Relaxed structures from a DFT study of atomic H adsorbed on Rh(211) precovered with 1.7 acac per nm²

They can include metastable forms and reference structures, such as a clean host or a free molecule. Learned potentials proposed many of the starting structures, and made any amorphous part.

A slab (C15H22O6Rh120), relaxed in rev-vdW-DF2 with the first 60 atoms held:
163
Lattice="13.4753 0 0 -2.6951 13.2031 0 0 0 25" pbc="T T F"
Rh 6.738 0 6
Rh -0.27 1.32 6
Rh 6.199 2.641 6
Rh -0.808 3.961 6
Rh 5.66 5.281 6
Rh -1.347 6.601 6
Rh 5.121 7.922 6
Rh -1.887 9.242 6
Rh 4.582 10.562 6
Rh -2.426 11.883 6
Rh 2.156 0.44 6.778
Rh 8.624 1.76 6.778
Rh 1.617 3.081 6.778
Rh 8.085 4.401 6.778
Rh 1.078 5.721 6.778
Rh 7.546 7.042 6.778
Rh 0.539 8.362 6.778
Rh 7.007 9.682 6.778
Rh 0 11.002 6.778
Rh 6.468 12.323 6.778
Rh 11.05 0.88 7.556
Rh 4.043 2.2 7.556
Rh 10.511 3.521 7.556
Rh 3.504 4.841 7.556
Rh 9.972 6.161 7.556
Rh 2.965 7.482 7.556
Rh 9.433 8.802 7.556
Rh 2.426 10.122 7.556
Rh 8.894 11.443 7.556
Rh 1.887 12.763 7.556
Rh 0 0 8.334
Rh 6.468 1.32 8.334
Rh -0.539 2.641 8.334
Rh 5.929 3.961 8.334
Rh -1.078 5.281 8.334
Rh 5.39 6.601 8.334
Rh -1.617 7.922 8.334
Rh 4.851 9.242 8.334
Rh -2.156 10.562 8.334
Rh 4.312 11.883 8.334
Rh 8.894 0.44 9.112
Rh 1.887 1.76 9.112
Rh 8.355 3.081 9.112
Rh 1.347 4.401 9.112
Rh 7.816 5.721 9.112
Rh 0.808 7.042 9.112
Rh 7.277 8.362 9.112
Rh 0.27 9.682 9.112
Rh 6.738 11.002 9.112
Rh -0.269 12.323 9.112
Rh 4.312 0.88 9.89
Rh 10.78 2.2 9.89
Rh 3.773 3.521 9.89
Rh 10.241 4.841 9.89
Rh 3.234 6.161 9.89
Rh 9.702 7.482 9.89
Rh 2.695 8.802 9.89
Rh 9.163 10.122 9.89
Rh 2.156 11.443 9.89
Rh 8.624 12.763 9.89
Rh 6.184 2.636 10.645
Rh 12.644 3.956 10.647
Rh 5.639 5.278 10.648
Rh 11.577 9.237 10.645
Rh 11.033 11.879 10.644
Rh 13.18 1.321 10.654
Rh 12.106 6.596 10.657
Rh 5.095 7.921 10.656
Rh 4.561 10.557 10.654
Rh 4.014 13.199 10.656
Rh 2.136 0.432 11.394
Rh 8.596 1.749 11.408
Rh 1.593 3.078 11.391
Rh 8.072 4.403 11.396
Rh 1.05 5.721 11.396
Rh 7.519 7.037 11.397
Rh 0.512 8.363 11.429
Rh 6.985 9.681 11.394
Rh -0.011 10.991 11.413
Rh 6.435 12.318 11.403
Rh 11.057 0.851 12.226
Rh 4.049 2.208 12.182
Rh 10.513 3.518 12.195
Rh 3.499 4.846 12.208
Rh 9.977 6.191 12.217
Rh 2.969 7.472 12.24
Rh 9.435 8.81 12.178
Rh 2.423 10.116 12.202
Rh 8.887 11.445 12.202
Rh 1.889 12.776 12.238
Rh 6.458 1.328 13.037
Rh -0.529 2.638 13.035
Rh 5.964 3.973 12.996
Rh 12.393 5.277 13.029
Rh 5.393 6.605 13.01
Rh 11.847 7.923 13.022
Rh 4.869 9.249 13.036
Rh -2.137 10.574 12.985
Rh 4.305 11.884 13.024
Rh -2.687 13.2 13.008
Rh 8.873 0.439 13.703
Rh 1.86 1.761 13.669
Rh 8.337 3.079 13.7
Rh 1.314 4.395 13.684
Rh 7.822 5.73 13.696
Rh 0.784 7.001 13.685
Rh 7.253 8.357 13.681
Rh 6.71 11.005 13.691
Rh -0.276 12.341 13.682
Rh 0.244 9.692 13.763
Rh 10.717 2.2 14.441
Rh 3.79 3.515 14.437
Rh 10.195 4.817 14.445
Rh 9.165 10.111 14.428
Rh 4.254 0.899 14.501
Rh 3.212 6.125 14.482
Rh 9.662 7.484 14.512
Rh 2.634 8.781 14.487
Rh 2.152 11.441 14.454
Rh 8.618 12.741 14.488
H 10.936 3.605 15.487
O -0.273 9.437 15.82
H -1.641 12.42 16.162
H 6.614 5.339 16.269
H 5.685 6.87 16.279
H 11.066 10.153 16.317
O 3.841 1.412 16.417
C 4.549 3.675 16.425
O 9.572 8.099 16.44
C 10.007 10.436 16.353
O 2.22 11.065 16.42
H -0.056 0.582 16.538
H 1.359 2.405 16.532
C 3.487 2.691 16.499
H 5.565 3.267 16.452
C 4.461 5.116 16.509
C 1.894 8.649 16.508
C 0.438 8.671 16.529
C 9.076 9.339 16.509
C 2.721 9.848 16.512
H 4.795 10.4 16.494
C 9.755 11.867 16.48
O 3.353 5.791 16.561
O 8.573 12.4 16.555
C 5.754 5.864 16.713
H 7.02 8.771 16.689
C -2.518 12.735 16.752
H 2.341 7.79 17.017
C 2.129 2.966 17.083
H 1.89 4.036 17.063
H 4.491 8.729 17.078
C 4.117 9.76 17.077
H 7.343 10.494 17.094
H 0.043 6.688 17.191
C 7.727 9.469 17.159
H -1.353 7.806 17.347
C -0.264 7.716 17.451
H 5.935 5.958 17.799
H -2.249 12.639 17.819
H 2.123 2.609 18.128
H 4.103 10.141 18.114
H 7.824 9.186 18.223
H 0.044 7.886 18.494

A slab (C15H22O6Rh120), relaxed in rev-vdW-DF2 with the first 60 atoms held:
163
Lattice="13.4753 0 0 -2.6951 13.2031 0 0 0 25" pbc="T T F"
Rh 6.738 0 6
Rh -0.27 1.32 6
Rh 6.199 2.641 6
Rh -0.808 3.961 6
Rh 5.66 5.281 6
Rh -1.347 6.601 6
Rh 5.121 7.922 6
Rh -1.887 9.242 6
Rh 4.582 10.562 6
Rh -2.426 11.883 6
Rh 2.156 0.44 6.778
Rh 8.624 1.76 6.778
Rh 1.617 3.081 6.778
Rh 8.085 4.401 6.778
Rh 1.078 5.721 6.778
Rh 7.546 7.042 6.778
Rh 0.539 8.362 6.778
Rh 7.007 9.682 6.778
Rh 0 11.002 6.778
Rh 6.468 12.323 6.778
Rh 11.05 0.88 7.556
Rh 4.043 2.2 7.556
Rh 10.511 3.521 7.556
Rh 3.504 4.841 7.556
Rh 9.972 6.161 7.556
Rh 2.965 7.482 7.556
Rh 9.433 8.802 7.556
Rh 2.426 10.122 7.556
Rh 8.894 11.443 7.556
Rh 1.887 12.763 7.556
Rh 0 0 8.334
Rh 6.468 1.32 8.334
Rh -0.539 2.641 8.334
Rh 5.929 3.961 8.334
Rh -1.078 5.281 8.334
Rh 5.39 6.601 8.334
Rh -1.617 7.922 8.334
Rh 4.851 9.242 8.334
Rh -2.156 10.562 8.334
Rh 4.312 11.883 8.334
Rh 8.894 0.44 9.112
Rh 1.887 1.76 9.112
Rh 8.355 3.081 9.112
Rh 1.347 4.401 9.112
Rh 7.816 5.721 9.112
Rh 0.808 7.042 9.112
Rh 7.277 8.362 9.112
Rh 0.27 9.682 9.112
Rh 6.738 11.002 9.112
Rh -0.269 12.323 9.112
Rh 4.312 0.88 9.89
Rh 10.78 2.2 9.89
Rh 3.773 3.521 9.89
Rh 10.241 4.841 9.89
Rh 3.234 6.161 9.89
Rh 9.702 7.482 9.89
Rh 2.695 8.802 9.89
Rh 9.163 10.122 9.89
Rh 2.156 11.443 9.89
Rh 8.624 12.763 9.89
Rh 13.195 1.315 10.646
Rh 12.65 3.958 10.643
Rh 5.104 7.917 10.645
Rh 4.56 10.56 10.646
Rh 6.711 -0.001 10.657
Rh 6.178 2.634 10.654
Rh 5.631 5.277 10.655
Rh 12.101 6.601 10.655
Rh 11.564 9.237 10.652
Rh 11.027 11.877 10.654
Rh 2.13 0.442 11.428
Rh 8.601 1.759 11.394
Rh 1.607 3.069 11.413
Rh 8.051 4.395 11.402
Rh 1.057 5.715 11.392
Rh 7.516 7.029 11.409
Rh 0.509 8.359 11.398
Rh 6.992 9.682 11.392
Rh -0.028 11.001 11.394
Rh 6.438 12.32 11.396
Rh 11.052 0.889 12.176
Rh 4.04 2.194 12.202
Rh 10.506 3.521 12.2
Rh 3.507 4.854 12.237
Rh 9.975 6.128 12.225
Rh 2.968 7.489 12.182
Rh 9.431 8.798 12.189
Rh 2.421 10.128 12.209
Rh 8.893 11.476 12.21
Rh 1.889 12.755 12.24
Rh 13.466 0 13.021
Rh 6.489 1.327 13.037
Rh -0.519 2.652 12.985
Rh 5.92 3.958 13.021
Rh -1.065 5.274 13.005
Rh 5.38 6.608 13.033
Rh 4.877 9.257 12.989
Rh 11.312 10.564 13.034
Rh 4.32 11.887 13.012
Rh -1.598 7.923 13.082
Rh 8.874 0.436 13.682
Rh 8.329 3.086 13.691
Rh 1.345 4.418 13.683
Rh 7.793 5.715 13.703
Rh 0.796 7.036 13.671
Rh 7.255 8.368 13.698
Rh 0.246 9.688 13.687
Rh 6.75 11.006 13.694
Rh -0.293 12.287 13.686
Rh 1.862 1.77 13.762
Rh 10.786 2.187 14.427
Rh 9.616 7.481 14.422
Rh 2.714 8.797 14.44
Rh 9.111 10.1 14.42
Rh 4.255 0.861 14.486
Rh 3.77 3.52 14.453
Rh 10.236 4.812 14.491
Rh 3.183 6.181 14.503
Rh 2.142 11.411 14.483
Rh 8.585 12.762 14.512
H 11.335 7.859 14.732
O 1.35 1.514 15.822
H -0.012 4.482 16.151
H 12.687 2.219 16.314
H 5.531 10.647 16.254
H 4.592 12.171 16.285
O 11.185 0.171 16.44
C 11.629 2.506 16.351
O 3.832 3.153 16.421
O 2.789 6.697 16.421
H 4.499 8.565 16.446
C 3.48 8.966 16.424
C 2.066 0.748 16.527
C 3.521 0.737 16.511
C 10.694 1.413 16.508
C 4.341 1.94 16.513
H 6.412 2.502 16.484
C 11.382 3.938 16.479
H -1.115 5.852 16.53
H 0.302 7.664 16.548
C 2.426 7.974 16.501
C 3.382 10.406 16.507
O 10.203 4.476 16.559
O 2.269 11.074 16.564
H 8.635 0.853 16.685
C -0.886 4.801 16.744
C 4.671 11.161 16.709
H 1.279 13.083 17.019
H 6.119 0.832 17.077
C 5.739 1.862 17.073
H 8.965 2.575 17.091
C 1.067 8.24 17.089
H 0.816 9.307 17.059
C 9.344 1.549 17.157
H -0.991 11.964 17.2
H -2.415 13.054 17.322
C -1.326 12.987 17.444
H -0.612 4.705 17.81
H 4.859 11.247 17.795
H 5.728 2.247 18.108
H 1.071 7.895 18.138
H 9.44 1.265 18.22
H -1.04 13.174 18.491

A slab (C15H22O6Rh120), relaxed in rev-vdW-DF2 with the first 60 atoms held:
163
Lattice="13.4753 0 0 -2.6951 13.2031 0 0 0 25" pbc="T T F"
Rh 6.738 0 6
Rh -0.27 1.32 6
Rh 6.199 2.641 6
Rh -0.808 3.961 6
Rh 5.66 5.281 6
Rh -1.347 6.601 6
Rh 5.121 7.922 6
Rh -1.887 9.242 6
Rh 4.582 10.562 6
Rh -2.426 11.883 6
Rh 2.156 0.44 6.778
Rh 8.624 1.76 6.778
Rh 1.617 3.081 6.778
Rh 8.085 4.401 6.778
Rh 1.078 5.721 6.778
Rh 7.546 7.042 6.778
Rh 0.539 8.362 6.778
Rh 7.007 9.682 6.778
Rh 0 11.002 6.778
Rh 6.468 12.323 6.778
Rh 11.05 0.88 7.556
Rh 4.043 2.2 7.556
Rh 10.511 3.521 7.556
Rh 3.504 4.841 7.556
Rh 9.972 6.161 7.556
Rh 2.965 7.482 7.556
Rh 9.433 8.802 7.556
Rh 2.426 10.122 7.556
Rh 8.894 11.443 7.556
Rh 1.887 12.763 7.556
Rh 0 0 8.334
Rh 6.468 1.32 8.334
Rh -0.539 2.641 8.334
Rh 5.929 3.961 8.334
Rh -1.078 5.281 8.334
Rh 5.39 6.601 8.334
Rh -1.617 7.922 8.334
Rh 4.851 9.242 8.334
Rh -2.156 10.562 8.334
Rh 4.312 11.883 8.334
Rh 8.894 0.44 9.112
Rh 1.887 1.76 9.112
Rh 8.355 3.081 9.112
Rh 1.347 4.401 9.112
Rh 7.816 5.721 9.112
Rh 0.808 7.042 9.112
Rh 7.277 8.362 9.112
Rh 0.27 9.682 9.112
Rh 6.738 11.002 9.112
Rh -0.269 12.323 9.112
Rh 4.312 0.88 9.89
Rh 10.78 2.2 9.89
Rh 3.773 3.521 9.89
Rh 10.241 4.841 9.89
Rh 3.234 6.161 9.89
Rh 9.702 7.482 9.89
Rh 2.695 8.802 9.89
Rh 9.163 10.122 9.89
Rh 2.156 11.443 9.89
Rh 8.624 12.763 9.89
Rh 6.183 2.637 10.643
Rh 12.112 6.597 10.644
Rh 11.572 9.241 10.642
Rh 4.032 13.197 10.645
Rh 13.184 1.314 10.654
Rh 12.639 3.957 10.655
Rh 5.634 5.282 10.654
Rh 5.096 7.917 10.655
Rh 4.56 10.556 10.656
Rh 11.023 11.882 10.655
Rh 2.134 0.439 11.393
Rh 8.614 1.749 11.412
Rh 1.582 3.071 11.401
Rh 8.065 4.395 11.393
Rh 1.047 5.708 11.404
Rh 7.52 7.041 11.396
Rh 0.523 8.364 11.392
Rh 6.979 9.68 11.401
Rh -0.03 11.002 11.395
Rh 6.442 12.323 11.428
Rh 11.046 0.872 12.2
Rh 4.038 2.201 12.202
Rh 10.515 3.532 12.237
Rh 3.507 4.809 12.223
Rh 9.976 6.169 12.18
Rh 2.954 7.476 12.189
Rh 9.431 8.809 12.207
Rh 2.427 10.153 12.215
Rh 8.897 11.433 12.239
Rh 1.889 12.771 12.177
Rh 0.02 0.007 13.036
Rh 6.488 1.332 12.985
Rh 12.933 2.643 13.025
Rh 5.94 3.955 13.006
Rh 12.382 5.285 13.032
Rh -1.587 7.934 12.99
Rh -2.148 10.565 13.01
Rh 4.303 11.886 13.021
Rh 5.387 6.568 13.063
Rh 4.824 9.259 13.058
Rh 1.862 1.763 13.691
Rh 8.352 3.096 13.681
Rh 1.327 4.399 13.7
Rh 7.8 5.71 13.673
Rh 0.78 7.037 13.692
Rh 7.271 8.362 13.713
Rh 0.275 9.69 13.694
Rh 6.72 10.976 13.689
Rh -0.29 12.319 13.681
Rh 8.869 0.452 13.762
H 5.515 7.994 14.227
Rh 4.318 0.869 14.429
Rh 3.139 6.158 14.425
Rh 9.726 7.472 14.437
Rh 2.617 8.766 14.427
Rh 10.78 2.199 14.453
Rh 3.768 3.501 14.49
Rh 10.186 4.858 14.503
Rh 9.158 10.094 14.482
Rh 2.115 11.441 14.514
Rh 8.568 12.745 14.487
O 8.355 0.197 15.821
H 7.005 3.146 16.155
H -0.931 9.328 16.243
H 6.219 0.896 16.317
H -1.869 10.853 16.291
C 5.162 1.185 16.354
O 10.839 1.827 16.421
O 9.802 5.377 16.423
H 11.512 7.244 16.44
C 10.493 7.646 16.42
O 2.017 12.054 16.442
C 4.224 0.094 16.509
C 11.345 0.613 16.515
H -0.058 1.17 16.496
C 4.919 2.618 16.479
H 5.908 4.527 16.511
C 9.44 6.654 16.503
C 10.396 9.086 16.505
C 6.373 12.627 16.522
C 7.828 12.614 16.509
O 3.742 3.16 16.56
H 7.317 6.342 16.558
O 9.284 9.754 16.563
C 6.129 3.477 16.739
C -1.789 9.84 16.706
H -0.532 12.743 16.685
H 8.278 11.755 17.016
C 12.74 0.53 17.081
H 2.498 1.26 17.091
C 8.083 6.921 17.095
H 7.831 7.988 17.061
H 10.423 12.703 17.086
C 2.874 0.233 17.157
H 5.994 10.633 17.163
H 4.583 11.734 17.312
C 5.671 11.655 17.427
H 6.397 3.393 17.808
H -1.596 9.916 17.792
H 12.725 0.914 18.116
H 8.091 6.58 18.145
H 0.273 13.152 18.221
H 5.965 11.82 18.475
